Task: estimate the r²SCAN result for Y$_{4}$CuS$_{3}$ (Cmmm).
Answer: electric field gradient (EFG) V$_{zz}$ at copper nuclei -3.68 ×10²¹ V/m², (V$_{xx}$ − V$_{yy}$)/V$_{zz}$ at the Cu site 0.86, size of the Cu NMR quadrupolar coupling C$_{Q}$ 19.6 MHz and highest zero-field quadrupole resonance frequency of the Cu nuclei 10.9 MHz

Task: estimate the r²SCAN result for Rb$_{3}$CuGe$_{4}$ (Pmmn).
Answer: electric field gradient (EFG) V$_{zz}$ at copper nuclei -8.03 ×10²¹ V/m², (V$_{xx}$ − V$_{yy}$)/V$_{zz}$ at the Cu site 0.13, size of the Cu NMR quadrupolar coupling C$_{Q}$ 42.7 MHz and highest zero-field quadrupole resonance frequency of the Cu nuclei 21.4 MHz

Q: What does r²SCAN give for Na2Mg2P3O9N (P213)?
A: The electric field gradient (EFG) V$_{zz}$ at phosphorus nuclei is 4.55 ×10²¹ V/m², the (V$_{xx}$ − V$_{yy}$)/V$_{zz}$ at the P site is 0.27, the electric field gradient (EFG) V$_{zz}$ at nitrogen nuclei is -7.30 ×10²¹ V/m², the (V$_{xx}$ − V$_{yy}$)/V$_{zz}$ at the N site is 0.00, the size of the N NMR quadrupolar coupling C$_{Q}$ is 3.61 MHz and the highest zero-field quadrupole resonance frequency of the N nuclei is 2.70 MHz.

Task: estimate the r²SCAN+rVV10 result for CsK$_{2}$Sb$_{2}$Br$_{9}$ (P$\bar{3}$m1).
Answer: electric field gradient (EFG) V$_{zz}$ at cesium nuclei 0.89 ×10²¹ V/m², (V$_{xx}$ − V$_{yy}$)/V$_{zz}$ at the Cs site 0.00, size of the Cs NMR quadrupolar coupling C$_{Q}$ 0.074 MHz, highest zero-field quadrupole resonance frequency of the Cs nuclei 0.016 MHz, electric field gradient (EFG) V$_{zz}$ at potassium nuclei -0.042 ×10²¹ V/m² and (V$_{xx}$ − V$_{yy}$)/V$_{zz}$ at the K site 0.00

Q: What does r²SCAN give for Ag$_{6}$Ga$_{2}$Al$_{3}$ (R$\bar{3}$m)?
A: The electric field gradient (EFG) V$_{zz}$ at gallium nuclei is -3.70 ×10²¹ V/m², the (V$_{xx}$ − V$_{yy}$)/V$_{zz}$ at the Ga site is 0.00, the size of the Ga NMR quadrupolar coupling C$_{Q}$ is 15.3 MHz and the highest zero-field quadrupole resonance frequency of the Ga nuclei is 7.64 MHz.

Q: What does r²SCAN give for Sr$_{2}$ScPd$_{4}$Sb$_{3}$ (P$\bar{4}$m2)?
A: The electric field gradient (EFG) V$_{zz}$ at strontium nuclei is 2.15 ×10²¹ V/m², the (V$_{xx}$ − V$_{yy}$)/V$_{zz}$ at the Sr site is 0.93, the size of the Sr NMR quadrupolar coupling C$_{Q}$ is 15.9 MHz, the highest zero-field quadrupole resonance frequency of the Sr nuclei is 2.45 MHz, the electric field gradient (EFG) V$_{zz}$ at scandium nuclei is 2.42 ×10²¹ V/m² and the (V$_{xx}$ − V$_{yy}$)/V$_{zz}$ at the Sc site is 0.00.

Q: What does r²SCAN give for Hf$_{4}$MnCu (P4/mmm)?
A: The electric field gradient (EFG) V$_{zz}$ at manganese nuclei is -0.58 ×10²¹ V/m², the (V$_{xx}$ − V$_{yy}$)/V$_{zz}$ at the Mn site is 0.00, the size of the Mn NMR quadrupolar coupling C$_{Q}$ is 4.63 MHz, the highest zero-field quadrupole resonance frequency of the Mn nuclei is 1.39 MHz, the electric field gradient (EFG) V$_{zz}$ at copper nuclei is -3.70 ×10²¹ V/m² and the (V$_{xx}$ − V$_{yy}$)/V$_{zz}$ at the Cu site is 0.00.

Q: What does r²SCAN give for Ca$_{2}$Ni$_{4}$ZnP$_{3}$ (P$\bar{4}$m2)?
A: The electric field gradient (EFG) V$_{zz}$ at calcium nuclei is 0.90 ×10²¹ V/m², the (V$_{xx}$ − V$_{yy}$)/V$_{zz}$ at the Ca site is 0.69, the size of the Ca NMR quadrupolar coupling C$_{Q}$ is 0.886 MHz, the highest zero-field quadrupole resonance frequency of the Ca nuclei is 0.180 MHz, the electric field gradient (EFG) V$_{zz}$ at zinc nuclei is 0.17 ×10²¹ V/m² and the (V$_{xx}$ − V$_{yy}$)/V$_{zz}$ at the Zn site is 0.00.

Task: estimate the r²SCAN result for LiNi$_{3}$Si (Cmcm).
Answer: electric field gradient (EFG) V$_{zz}$ at lithium nuclei -0.03 ×10²¹ V/m², electric field gradient (EFG) V$_{zz}$ at silicon nuclei 0.78 ×10²¹ V/m² and (V$_{xx}$ − V$_{yy}$)/V$_{zz}$ at the Si site 0.41

Task: estimate the r²SCAN result for Zn$_{2}$Ga$_{5}$ (C2/c).
Answer: electric field gradient (EFG) V$_{zz}$ at zinc nuclei -2.70 ×10²¹ V/m², (V$_{xx}$ − V$_{yy}$)/V$_{zz}$ at the Zn site 0.84, size of the Zn NMR quadrupolar coupling C$_{Q}$ 7.97 MHz and highest zero-field quadrupole resonance frequency of the Zn nuclei 2.17 MHz

Q: What does r²SCAN give for Sm$_{2}$SiO$_{4}$Te (Pbcm)?
A: The electric field gradient (EFG) V$_{zz}$ at silicon nuclei is 2.37 ×10²¹ V/m², the (V$_{xx}$ − V$_{yy}$)/V$_{zz}$ at the Si site is 0.13, the electric field gradient (EFG) V$_{zz}$ at tellurium nuclei is 6.96 ×10²¹ V/m² and the (V$_{xx}$ − V$_{yy}$)/V$_{zz}$ at the Te site is 0.09.

Q: What does r²SCAN+rVV10 give for CsLiPtCl$_{6}$ (P312)?
A: The electric field gradient (EFG) V$_{zz}$ at cesium nuclei is -8.93 ×10²¹ V/m², the (V$_{xx}$ − V$_{yy}$)/V$_{zz}$ at the Cs site is 0.00, the size of the Cs NMR quadrupolar coupling C$_{Q}$ is 0.740 MHz, the highest zero-field quadrupole resonance frequency of the Cs nuclei is 0.159 MHz, the electric field gradient (EFG) V$_{zz}$ at lithium nuclei is 0.026 ×10²¹ V/m² and the (V$_{xx}$ − V$_{yy}$)/V$_{zz}$ at the Li site is 0.00.

Task: estimate the r²SCAN result for BaIrIn$_{3}$ (Pnma).
Answer: electric field gradient (EFG) V$_{zz}$ at barium nuclei 9.30 ×10²¹ V/m², (V$_{xx}$ − V$_{yy}$)/V$_{zz}$ at the Ba site 0.16, size of the Ba NMR quadrupolar coupling C$_{Q}$ 53.1 MHz and highest zero-field quadrupole resonance frequency of the Ba nuclei 26.6 MHz

Q: What does r²SCAN+rVV10 give for FrAg$_{4}$Cl$_{7}$ (Immm)?
A: The electric field gradient (EFG) V$_{zz}$ at francium nuclei is -6.19 ×10²¹ V/m² and the (V$_{xx}$ − V$_{yy}$)/V$_{zz}$ at the Fr site is 0.50.

Task: estimate the r²SCAN result for Cr$_{4}$GeSiC$_{2}$ (P$\bar{6}$m2).
Answer: electric field gradient (EFG) V$_{zz}$ at germanium nuclei -20.2 ×10²¹ V/m², (V$_{xx}$ − V$_{yy}$)/V$_{zz}$ at the Ge site 0.00, size of the Ge NMR quadrupolar coupling C$_{Q}$ 95.6 MHz, highest zero-field quadrupole resonance frequency of the Ge nuclei 15.9 MHz, electric field gradient (EFG) V$_{zz}$ at silicon nuclei -7.35 ×10²¹ V/m² and (V$_{xx}$ − V$_{yy}$)/V$_{zz}$ at the Si site 0.00

Q: What does r²SCAN give for HfTa$_{4}$Nb$_{2}$ (Ama2)?
A: The electric field gradient (EFG) V$_{zz}$ at hafnium nuclei is -7.36 ×10²¹ V/m², the (V$_{xx}$ − V$_{yy}$)/V$_{zz}$ at the Hf site is 0.66, the size of the Hf NMR quadrupolar coupling C$_{Q}$ is 600 MHz and the highest zero-field quadrupole resonance frequency of the Hf nuclei is 123 MHz.

Q: What does r²SCAN+U give for CsTlNpF$_{6}$ (P312)?
A: The electric field gradient (EFG) V$_{zz}$ at fluorine nuclei is 2.78 ×10²¹ V/m² and the (V$_{xx}$ − V$_{yy}$)/V$_{zz}$ at the F site is 0.47.

Task: estimate the r²SCAN result for ErCuW$_{2}$O$_{8}$ (P2/c).
Answer: electric field gradient (EFG) V$_{zz}$ at copper nuclei 2.21 ×10²¹ V/m², (V$_{xx}$ − V$_{yy}$)/V$_{zz}$ at the Cu site 0.74, size of the Cu NMR quadrupolar coupling C$_{Q}$ 11.8 MHz, highest zero-field quadrupole resonance frequency of the Cu nuclei 6.40 MHz, electric field gradient (EFG) V$_{zz}$ at tungsten nuclei 21.5 ×10²¹ V/m² and (V$_{xx}$ − V$_{yy}$)/V$_{zz}$ at the W site 0.89

Task: estimate the r²SCAN result for La$_{3}$Ni$_{6}$Ga$_{2}$ (Im$\bar{3}$m).
Answer: electric field gradient (EFG) V$_{zz}$ at lanthanum nuclei 18.6 ×10²¹ V/m², (V$_{xx}$ − V$_{yy}$)/V$_{zz}$ at the La site 0.00, size of the La NMR quadrupolar coupling C$_{Q}$ 92.5 MHz, highest zero-field quadrupole resonance frequency of the La nuclei 19.8 MHz, electric field gradient (EFG) V$_{zz}$ at nickel nuclei -2.57 ×10²¹ V/m² and (V$_{xx}$ − V$_{yy}$)/V$_{zz}$ at the Ni site 0.27

Task: estimate the r²SCAN result for ordered Ni$_{3}$In$_{0.2}$Al$_{0.8}$ (P4/mmm).
Answer: electric field gradient (EFG) V$_{zz}$ at indium nuclei 1.68 ×10²¹ V/m², (V$_{xx}$ − V$_{yy}$)/V$_{zz}$ at the In site 0.00, size of the In NMR quadrupolar coupling C$_{Q}$ 31.4 MHz and highest zero-field quadrupole resonance frequency of the In nuclei 5.24 MHz

Task: estimate the r²SCAN result for SrPdIn$_{2}$Si (I4mm).
Answer: electric field gradient (EFG) V$_{zz}$ at silicon nuclei -1.90 ×10²¹ V/m² and (V$_{xx}$ − V$_{yy}$)/V$_{zz}$ at the Si site 0.00

Q: What does r²SCAN give for YRu$_{6}$P$_{4}$ (P$\bar{6}$m2)?
A: The electric field gradient (EFG) V$_{zz}$ at yttrium nuclei is -3.20 ×10²¹ V/m² and the (V$_{xx}$ − V$_{yy}$)/V$_{zz}$ at the Y site is 0.00.

Task: estimate the r²SCAN+U result for LiCr$_{2}$P$_{3}$O$_{10}$ (P2$_{1}$/m).
Answer: electric field gradient (EFG) V$_{zz}$ at lithium nuclei -0.31 ×10²¹ V/m², (V$_{xx}$ − V$_{yy}$)/V$_{zz}$ at the Li site 0.81, size of the Li NMR quadrupolar coupling C$_{Q}$ 0.301 MHz, highest zero-field quadrupole resonance frequency of the Li nuclei 0.166 MHz, electric field gradient (EFG) V$_{zz}$ at chromium nuclei -5.63 ×10²¹ V/m² and (V$_{xx}$ − V$_{yy}$)/V$_{zz}$ at the Cr site 0.23

Task: estimate the r²SCAN+U result for Fr$_{2}$RbMoF$_{6}$ (Fm$\bar{3}$m).
Answer: electric field gradient (EFG) V$_{zz}$ at francium nuclei 0.00 ×10²¹ V/m², electric field gradient (EFG) V$_{zz}$ at rubidium nuclei 0.00 ×10²¹ V/m², electric field gradient (EFG) V$_{zz}$ at molybdenum nuclei 0.00 ×10²¹ V/m², electric field gradient (EFG) V$_{zz}$ at fluorine nuclei 6.29 ×10²¹ V/m² and (V$_{xx}$ − V$_{yy}$)/V$_{zz}$ at the F site 0.00